According to r2SCAN ΔSCF on r2SCAN+rVV10 geometries, a Cl atom (in Cl2Zr; bonded to Zr, and to Si of the surface) of reacted ZrCl4 (split into Cl2Zr (on N and Si) and 2 × Cl (on Si)) on clean β-Si<sub>3</sub>N<sub>4</sub>(10-10) surface (surface coverage 0.76 nm⁻²) (remark: not checked against measurements; other products may be lower) has a ΔBE(Cl 2p3/2) vs. Cl bonded to Zr in ZrCl<sub>4</sub>(g) of 0.55 eV, a ΔBE_initial(Cl 2p3/2) vs. Cl bonded to Zr in ZrCl<sub>4</sub>(g) of 1.69 eV and an electronic relaxation part of the chlorine 2p3/2 XPS shift, referenced to Cl attached to Zr in ZrCl<sub>4</sub> vapour of -1.14 eV.
According to r2SCAN ΔSCF on r2SCAN+rVV10 geometries, a Cl atom (bonded to Ta; Cl-Ta 2.33 Å) of intact adsorbed TaCl5 on clean m-HfO<sub>2</sub>(001) (surface coverage 0.95 nm⁻²) (remark: not checked against measurements; the surface is metastable, as it has a lower form; at best metastable, as a reacted form is lower) has a Cl 2p3/2 chemical shift referenced to gas-phase TaCl<sub>5</sub>, mean of 5 Cl bonded to Ta of -1.08 eV, a Cl 2p3/2 CLS, initial-state component, relative to Cl bonded to Ta in TaCl<sub>5</sub>(g), 5-atom mean of 0.14 eV and a chlorine 2p3/2 shift, final-state (screening) part, relative to Cl bonded to Ta in gaseous TaCl<sub>5</sub>, averaged over 5 such atoms of -1.22 eV.
At the r2SCAN ΔSCF on r2SCAN+rVV10 geometries level, a Cl atom (bonded to 2 Zn of the surface) of reacted TaCl5 (split into Cl4Ta (on F, O and Zn) and Cl (on Zn)) on wurtzite ZnO(10-10) fluorinated to 11.9 F/nm² (surface coverage 0.75 nm⁻²) (remark: not checked against measurements; the surface is metastable, as it has a lower form; other products may be lower) shows a Cl 2p3/2 chemical shift referenced to gas-phase TaCl<sub>5</sub>, mean of 5 Cl bonded to Ta of -0.49 eV, a Cl 2p3/2 CLS, initial-state component, relative to Cl bonded to Ta in TaCl<sub>5</sub>(g), 5-atom mean of 0.37 eV and a chlorine 2p3/2 shift, final-state (screening) part, relative to Cl bonded to Ta in gaseous TaCl<sub>5</sub>, averaged over 5 such atoms of -0.86 eV.
At the RPBE ΔSCF on r2SCAN+rVV10 geometries level, a Cl atom (in Cl4Mo; bonded to Mo) of the adsorbed product of the step MoCl5 → MoCl4* + Cl* on bare Ir(111) (coverage 0.98 per nm²) (remark: not checked against measurements; the product may have lower forms) shows a Cl 2p3/2 BE shift (after adding the work function of the surface without adsorbates, reference: Cl attached to H in HCl vapor) of -4.16 eV.